DFT results

Calculations on AuTeI [P21/c, #14] with r2SCAN with spin–orbit coupling (remark: The undoped crystal's own electrons and holes change the coefficient by 10 μV/K or more up to 10¹⁸ per cm³ at 600 K and up to 10¹⁹ at 900 K, and the second set's often at heavier doping and lower temperature too. Those values hang on the gap, and on giving electrons and holes the same relaxation time. r2SCAN usually makes a gap too narrow. HSE06 gives these bands a gap of 1.15 eV) yield a undoped carriers of each sign (600 K) of 6.4e+16 per cm³ and a undoped carriers of each sign (900 K) of 2.4e+18 per cm³.
Calculations on ZnTe [P63mc, #186] with r2SCAN+rVV10 and r2SCAN (remark: signs depend on the cell's orientation) yield a piezoelectric strain coefficient (d15) of 0.9 pC/N, a piezoelectric strain coefficient (d31) of 0.4 pC/N and a piezoelectric strain coefficient (d33) of -0.9 pC/N.
With DFT (r2SCAN), we obtain for SrAl4Sb2O12 [I4/m, #87] a mean phonon frequency (Sr) of 89 cm-1, a mean phonon frequency (Al) of 429 cm-1, a mean phonon frequency (Sb) of 254 cm-1 and a mean phonon frequency (O) of 509 cm-1.
With DFT (r2SCAN), we obtain for Zn3BeS4 [P-43m, #215] (T = 300 K) a cubic forces at classical thermal displacements percent of harmonic of 18, a four phonon percent of heat carrying phonons scattering of 10 and a tunnelling percent of conductivity of 1.
With DFT (r2SCAN), we obtain for NiPtSi2 [P21/m, #11] a root mean square Fermi speed of 0.54 ×10⁶ m/s, a coupling weighted logarithmic mean phonon energy of 19 meV, a coupling weighted root mean square phonon energy of 25 meV, a lambda times mean square phonon energy of 270 meV², a phonon energy below which half of lambda lies of 18 meV and a highest phonon energy of 53 meV.
With r2SCAN and r2SCAN+rVV10, we obtain for Cd2Zn2TeSe3 [C2, #5] a highest polar longitudinal frequency of 233 cm-1.
With DFT (r2SCAN), we obtain for YScSi2O7 [C2, #5] a strongest infrared line of 915 cm-1, a strongest infrared line's intensity of 2143 km/mol, a total infrared intensity of 10125 km/mol and a highest polar longitudinal frequency of 1128 cm-1.
Calculations on YSc3O6 [P21/m, #11] with DFT (r2SCAN) yield a strongest infrared line of 294 cm-1, a strongest infrared line's intensity of 2357 km/mol, a total infrared intensity of 10490 km/mol and a highest polar longitudinal frequency of 718 cm-1.
With r2SCAN with spin–orbit coupling, we obtain for positive charge carriers (holes) in AgSnVO5 [C2/c, #15] (remark: The undoped crystal's own electrons and holes change the coefficient by 10 μV/K or more up to 10¹⁸ per cm³ at 900 K, and the second set's often at heavier doping and lower temperature too. Those values hang on the gap, and on giving electrons and holes the same relaxation time. r2SCAN usually makes a gap too narrow. HSE06 gives these bands a gap of 2.76 eV; The holes are so heavy that they may hop rather than move in bands, which the calculation assumes) a Seebeck coefficient at 900 K (doping 1e+18 per cm³) of 797 μV/K, a Seebeck coefficient at 900 K (doping 1e+19 per cm³) of 626 μV/K, a Seebeck coefficient at 900 K (doping 1e+20 per cm³) of 427 μV/K and a Seebeck coefficient at 900 K (doping 1e+21 per cm³) of 226 μV/K.
Calculations on electrons in the conduction band of Hf2TiS6 [C2/m, #12] with r2SCAN with spin–orbit coupling (remark: The undoped crystal's own electrons and holes change the coefficient by 10 μV/K or more up to 10¹⁸ per cm³ at 600 K and up to 10¹⁹ at 900 K, and the second set's often at heavier doping and lower temperature too. Those values, of which some even have their sign reversed, hang on the gap, and on giving electrons and holes the same relaxation time. r2SCAN usually makes a gap too narrow. HSE06 gives these bands a gap of 1.28 eV) yield a Seebeck coefficient at 600 K (doping 1e+18 per cm³) of -546 μV/K, a Seebeck coefficient at 600 K (doping 1e+19 per cm³) of -497 μV/K, a Seebeck coefficient at 600 K (doping 1e+20 per cm³) of -304 μV/K and a Seebeck coefficient at 600 K (doping 1e+21 per cm³) of -126 μV/K.
Calculations on SnGe3S4 [Pm, #6] with HSE06 with spin–orbit coupling yield a undoped carriers of each sign (900 K) of 2e+16 per cm³.
With r2SCAN with spin–orbit coupling, we obtain for electrons in the conduction band of In2Se2S [I41md, #109] a Seebeck coefficient at 600 K (doping 1e+18 per cm³) of -409 μV/K, a Seebeck coefficient at 600 K (doping 1e+19 per cm³) of -219 μV/K and a Seebeck coefficient at 600 K (doping 1e+20 per cm³) of -76 μV/K.